Task: estimate the r2SCAN ΔSCF on r2SCAN+rVV10 geometries result for a C atom (in C9H15Pt; bonded to H, 2 C and Pt, and to Pt of the surface) of the adsorbed product of the step Pt(MeCp)Me3 → C9H15Pt* + H* (Pt(MeCp)Me3 dissociates at a C-H bond of the ring's methyl) on Pt(111) with one fcc-bound O atom per four top-layer Pt atoms (2×2 periodicity) (adsorbed at a surface density of 0.94 × 10¹⁴ per cm²) (remark: its lab check passed, but had no case like this; the program warned about the relaxation's electronic state; the product may have lower forms).
Answer: C 1s core-level binding energy relative to E<sub>F</sub> (calibrated against one experimental peak) 284.12 eV

Q: What does r2SCAN give for chromium in an interstitial position (Cr<sub>i</sub>) in cubic TiC (Fm-3m)?
A: The net Bader charge of chromium is 0.90 e, the magnetic moment on the Cr atom is 0 Bohr magnetons, the relaxation volume is 20.4 Å3, the shortest chromium-carbon distance is 1.84 angstrom and the shortest chromium-titanium distance is 2.25 angstrom.

Q: What does r2SCAN give for iodine interstitial migration in cubic W (Pm-3n) (highest TS for 3D diffusion, I coordination: 10 W, off-lattice host W)?
A: The shortest iodine-tungsten distance is 2.31 angstrom, the I–vacancy distance (vacancy on the nearest ideal W site) is 1.19 angstrom and the jump length λ of the iodine atom is 1.62 angstrom.

Task: estimate the HSE06 result for Tc on Ga's site in β-Ga2O3 (C2/m) (charge +3, spin 1/2, on the Ga site with 4 O at a mean 1.84 Å, about Cs symmetry, nucleus: Ga with 6 O at 1.90 to 2.23 Å, 3.55 Å from the atom with the most spin, mean of 2 alike).
Answer: C<sub>Q</sub>(⁶⁹Ga) 23.0 MHz, η 0.56, net spin within the atom's Voronoi cell 0.005 electrons, s contribution to the site's PAW-sphere spin magnetisation 0.001 electrons, p-projected spin magnetization within the atom's PAW sphere 0.002 electrons and d-orbital spin population in the atom's PAW sphere 0.002 electrons

Q: What does HSE06-D3//r2SCAN+rVV10 give for SiH<sub>2</sub>Cl<sub>2</sub>/F-covered AlN(0001), 3 F per 4 top Al (coverage 1.00 per nm², reacted: split into SiH2Cl (on Al and F) and Cl (on Al), 1 Si-Cl bond opened) (remark: not checked against measurements; the slab has an unscreened polarization field; other products may be lower)?
A: The E<sub>ads</sub> for reactive adsorption from the gas phase (negative if exothermic) is -2.19 eV.

Task: estimate the harmonic transition-state theory on r2SCAN+rVV10//rev-vdW-DF2 result for the reaction Cu(hfac)(cod)* → Cu(CF3C(O)CC(CF3)O)(cod)* + H* on Al-terminated θ-CuAl2(001) precovered with 3.8 CH3 per nm² (1.83 nm² cell, cod: 1,5-cyclooctadiene, hfac: hexafluoroacetylacetonate) (remark: the same calculation in rev-vdW-DF2 missed its lab check on clean surfaces' barriers; the surface itself rearranges; a bond is so stretched that an adsorbate may be little more than its pieces; an adsorbed state may be short-lived; it may split as it lands; the search may have missed a lower arrangement of the layer; may be too fast, as any rise to the separated fragments isn't counted).
Answer: log₁₀ of the forward rate constant k<sub>f</sub> (s⁻¹) at 200 °C -11.8, log₁₀ of the forward rate constant k<sub>f</sub> (s⁻¹) at 300 °C -7.3 and log₁₀ of the forward rate constant k<sub>f</sub> (s⁻¹) at 400 °C -4.1

Task: estimate the PBEsol ΔSCF on r2SCAN+rVV10 geometries result for a surface Co atom (bonded to 9 Co, and to C of the adsorbate; level with the adsorbate-free surface's top heavy atom; one of 2 alike) beside the adsorbed product of the step ZnEt2 → ZnEt* + Et* on bare Co(0001) surface (adsorbed at a surface density of 1.19 × 10¹⁴ per cm²) (remark: its lab check passed, but had no case like this; the product may have lower forms; about the mean of a spin-split line).
Answer: E<sub>B</sub>(Co 2p3/2) − E<sub>B</sub>(substrate Co 2p3/2) -0.13 eV

Q: What does harmonic transition-state theory on RPBE//rev-vdW-DF2 give for the reaction Mo(NH)(PF3)4* → Mo(PF3)4* + NH* on Mo/N-terminated β-Mo2N(001) (remark: a bond is so stretched that an adsorbate may be little more than its pieces; further bonds break past the saddle)?
A: The log₁₀ of the forward rate constant k<sub>f</sub> (s⁻¹) at 200 °C is 8.9, the log₁₀ of the forward rate constant k<sub>f</sub> (s⁻¹) at 300 °C is 9.7 and the log₁₀ of the forward rate constant k<sub>f</sub> (s⁻¹) at 400 °C is 10.3.

Task: estimate the r2SCAN-D4/SMD//B3LYP-D4 with no outer waters result for the aqueous 1:1 reaction of [Ti(H<sub>2</sub>O)<sub>6</sub>]³⁺ with the SO<sub>4</sub>²⁻ anion yielding [Ti(SO<sub>4</sub>)(H<sub>2</sub>O)<sub>5</sub>]⁺ plus H<sub>2</sub>O (ligand, in any protonation state: sulfate) (remark: the same calculation in ωB97M-V/SMD missed its lab check; the method's mean absolute error on like measurements is 10.1 log units).
Answer: log K for binding at 25 °C 19.4

Q: What does HSE06 give for the hafnium-carbon pair (Hf<sub>Si</sub>–C<sub>Si</sub>) in β-Si<sub>3</sub>N<sub>4</sub> (charge +1, spin 1/2, about C1 symmetry, nucleus: Si with 4 N at 1.70 to 1.77 Å, 3.28 Å from the atom with the most spin) (remark: the isotropic part lacks core polarization)?
A: The weakest principal silicon-29 hyperfine coupling is 3.36 MHz, the ²⁹Si A-tensor principal component of second-largest magnitude is 5.36 MHz and the largest-magnitude principal value of the ²⁹Si hyperfine tensor is 5.50 MHz.

Q: What does DD-PBE0 on HSE06 geometries give for the gallium-gallium pair (Ga<sub>As</sub>–Ga<sub>As</sub>) in zinc blende GaAs (F-43m) (charge 0, spin 1, about Cs symmetry, nucleus: Ga with 4 As at 2.45 to 2.47 Å, 6.13 Å from the atom with the most spin) (remark: the ground state is unsure)?
A: The net spin within the atom's Voronoi cell is 0.037 electrons.

Task: estimate the RPBE on r2SCAN geometries result for sodium interstitial migration in trigonal W<sub>2</sub>C (P-31m) (remark: not checked against measurements).
Answer: migration energy in the (001) plane 1.37 eV, migration barrier in all three dimensions 2.71 eV and formation energy of the highest transition state for Na migration, referenced to bulk Na 7.95 eV

Task: estimate the PBEsol result for Mg substituting for Ti at the (131) twin boundary in C54 TiSi2 (one solute atom per 0.73 nm², with a the shortest axis and c the longest) (remark: not checked against measurements; may depend strongly on the coverage).
Answer: Rice-Wang change in work of separation per solute atom, solute left in its as-cleaved position (negative if embrittling) -0.44 eV

Q: What does ωB97M-V//ωB97X-D3(BJ) (ωB97X-V for some structures) give for the gas-phase protolysis Ni(dmap)2 + CH3OH → Ni(CH3O)(dmap) + Hdmap (Hdmap: 1-dimethylamino-2-propanol, dmap: 1-dimethylamino-2-propoxide)?
A: The Eckart transmission coefficient κ at 100 °C (highest TS, triplet pathway) is 1, the Eckart transmission coefficient κ at 200 °C (highest TS, triplet pathway) is 1, the Eckart transmission coefficient κ at 300 °C (highest TS, triplet pathway) is 1 and the Eckart transmission coefficient κ at 400 °C (highest TS, triplet pathway) is 1.

Q: What does r2SCAN give for B on Si's site next to a vacancy of N in Si2N2O (Cmc21) (in its lowest form at each charge) (remark: not checked against measurements)?
A: The P<sub>min</sub> (q = 0), lowest principal value of the elastic dipole tensor P<sub>ij</sub> (P > 0 for expansion) is -23.2 eV, the intermediate principal elastic dipole component, charge 0 (sign convention: positive = expansive) is -8.2 eV and the maximum eigenvalue of the elastic dipole tensor P<sub>ij</sub> for q = 0 (positive = expansive) is 3.2 eV.

Task: estimate the r2SCAN on HSE06 geometries result for the manganese-beryllium pair (Mn<sub>Ga</sub>–Be<sub>Ga</sub>) in α-GaN (charge +1, spin 1, about Cs symmetry, nucleus: Mn with 4 N at 1.72 to 1.84 Å, part of the defect and with the most spin) (remark: not checked against measurements).
Answer: C<sub>Q</sub>(⁵⁵Mn) -13.9 MHz

Q: What does ωB97X-D3(BJ) give for the entrance-channel complex of the gas-phase WOF<sub>4</sub> + H → WOF<sub>3</sub> + HF abstraction (total electron spin 1/2)?
A: The entropy with respect to the infinitely separated reactants (298 K, 1 bar) is -49.8 J/(mol K).

Q: What does r2SCAN+rVV10 give for the reaction Si2H6(g) → SiH3* + SiH3* (dissociative adsorption) at the two atoms of one dimer (bare As and bare As) on c(4×4)β reconstruction of clean AlAs(001) (the dimer sits at the centre of its block, 1.28 nm² lateral cell) (remark: not checked against measurements; other bonds change too)?
A: The reaction energy ΔE<sub>r</sub> with respect to the isolated reactants is 0.54 eV.

Q: What does HSE06 ΔSCF on r2SCAN geometries give for the zirconium-tin pair (Zr<sub>Hf</sub>–Sn<sub>Hf</sub>) in monoclinic HfO<sub>2</sub> (P2<sub>1</sub>/c) (charge 0, atom: Sn with 7 O at 2.04 to 2.39 Å, part of the defect) (remark: such values missed their lab check, which had only other elements)?
A: The Sn 3d core-level binding energy shift relative to substitutional Sn on the Hf site in charge state 0 is 0.00 eV.

Task: estimate the HSE06 on r2SCAN geometries result for an O atom (bonded to 1 In, 2 Ga and 1 Zn; 2.99 Å from the defect) at an O vacancy holding two H (charge +2; as one H on metal and a hydroxyl; the missing O was bonded to 1 In, 1 Ga and 1 Zn; nearest metals Ga at 2.0 Å, In at 2.2 Å, Zn at 2.2 Å, Ga at 3.2 Å and Ga at 3.8 Å) in a-In–Ga–Zn–O with cation ratio In:Ga:Zn = 1:4:1 (remark: such values missed their lab check; a learned potential made the glass).
Answer: ¹⁷O quadrupolar coupling constant C_Q 3.17 MHz

Task: estimate the r2SCAN+rVV10 result for a single Ge adatom on clean MgO(100) (remark: this method missed its lab check on barriers; assumes that the spin changes freely along the path).
Answer: hopping barrier along the easiest diffusion direction 0.826 eV

Q: What does DD-PBE0 on HSE06 geometries give for the sulfur–vacancy pair (v<sub>Ge</sub>–S<sub>Ge</sub>) in diamond-cubic Ge (at the measured lattice, charge -1, spin 1/2, about Cs symmetry, nucleus: S with 3 Ge at 2.41 Å, part of the defect, 3.84 Å from the atom with the most spin) (remark: probably depends on the cell's size; sensitive to the k-mesh; the isotropic part lacks core polarization)?
A: The isotropic ³³S hyperfine constant is -0.13 MHz and the uniaxial hyperfine constant (A∥ − a)/2 of sulfur-33 is 0.45 MHz.

Task: estimate the PBEsol result for the band of the O-H stretch of hydrogen-bonded OH bonded to Si (the highest in wavenumber of 3 such; 3 modes per cell) at the reacting site after the step O-H* + HfCl4 → O-HfCl3* + HCl on 4H-SiC(0001), with one OH on each top Si atom (1.0 nm² cell) (remark: an idealized termination; the product may have lower forms).
Answer: average length of the stretching bonds 0.986 angstrom

Task: estimate the RPBE//rev-vdW-DF2 result for the reaction SiH3N(CH3)2* → N(CH3)2* + SiH3* on Si-terminated TaSi2(10-12) precovered with 7.9 CH3 per nm² (1.53 nm² cell) (remark: the surface itself rearranges; an adsorbed state may be short-lived; it may split as it lands; the layer has a lower arrangement that the search missed; the saddle has no imaginary mode on a rigid slab; the layer rearranges into a higher form than its reference, and a lower one may exist; the reactant is unbound in this method, so this means little).
Answer: intrinsic activation energy of the surface step, from the adsorbed reactant 2.73 eV

Q: What does rev-vdW-DF2 give for the reaction CH3CH2OH* → CH2CH2OH* + H* on Rh(111) precovered with 3.0 PF3 per nm² (1.01 nm² cell) (remark: not checked against measurements)?
A: The energy change of the surface reaction, each species adsorbed on its own is -0.01 eV.

Q: What does PBE0-D3(BJ)//ωB97X-D3(BJ) give for the gas-phase abstraction TaH3Cp2 + Cl → TaH2Cp2 + HCl (remark: the same calculation in ωB97M-V missed its lab check on transition metals' reaction enthalpies; strong spin-orbit coupling is left out)?
A: The H(products) − H(reactants) at 298 K is -167.5 kJ/mol.

Q: What does optB88-vdW//rev-vdW-DF2 give for MoF<sub>6</sub> on Si-terminated tetragonal MoSi<sub>2</sub>(112) with 6.5 CH<sub>3</sub> nm⁻² preadsorbed (lateral cell area: 1.24 nm²) (remark: the same calculation in rev-vdW-DF2 missed its lab check on clean surfaces; the surface itself rearranges; the layer rearranges into a higher form than its reference, and a lower one may exist; a ligand has nearly left the adsorbed molecule; the layer has a lower arrangement that the search missed; may include a further rebuilding of the surface)?
A: The change in adsorbate binding energy from the clean surface (positive = weakened, negative = strengthened) is 1.51 eV.

Task: estimate the r2SCAN result for the aluminum-aluminum pair (Al<sub>Zr</sub>–Al<sub>Zr</sub>) in monoclinic ZrO<sub>2</sub> (P2<sub>1</sub>/c) (charge state -2).
Answer: net atomic charge from Bader analysis for one O atom 4.5 Å from the center of the defect -1.31 e

Q: What does ωB97M-V//ωB97X-D3(BJ) give for the entrance-channel complex of the gas-phase In(CH<sub>3</sub>)<sub>3</sub> + O → In(CH<sub>2</sub>)(CH<sub>3</sub>)<sub>2</sub> + OH abstraction (triplet state) (remark: not checked against measurements)?
A: The enthalpy relative to the separated reactants at 298 K is -97.0 kJ/mol.

Task: estimate the r2SCAN+rVV10 result for a neutral Ga atom on Si's site in Br-covered Si(001)-2×1 (lateral cell area of 2.36 nm²).
Answer: mean bond length ⟨d(Ga–host)⟩ for Ga at a site in the 6th atomic layer 2.38 angstrom, mean bond length of Ga to its host neighbors in the ninth layer 2.38 angstrom and mean Ga–host bond length in the top atomic layer, without that site's Br 2.38 angstrom

Task: estimate the HSE06 on r2SCAN geometries result for an O atom (bonded to 1 In and 2 Ga; 3.18 Å from the defect) at an O vacancy holding one H (charge -1; as H on metal; the missing O was bonded to 2 In, 1 Ga and 1 Zn; nearest metals In at 2.1 Å, Zn at 2.1 Å, Ga at 2.3 Å, In at 2.9 Å and Ga at 3.4 Å) in a-In–Ga–Zn–O with cation ratio In:Ga:Zn = 2:3:1 (remark: such values missed their lab check; a learned potential made the glass; it may ionize in a larger cell; metals trap two of the electrons, and in HSE06 such forms are almost never as stable as charge +1).
Answer: ¹⁷O quadrupolar coupling constant C_Q 6.10 MHz

Task: estimate the PBE0-D3(BJ) on r2SCAN+rVV10 geometries result for the reaction Ta-N + NH3 → Ta-NH2 + H-N of one molecule with one Ta-N bond in amorphous Ta3N5 (lowest found in a search over such bonds) (remark: the same calculation in r2SCAN+rVV10 missed its lab check on reaction energies; a learned potential made the glass; the search is unsure in glasses with a metal; the attacked bond doesn't fully break).
Answer: ΔE<sub>rxn</sub> (vs. free molecule + empty glass, negative = favourable) -0.94 eV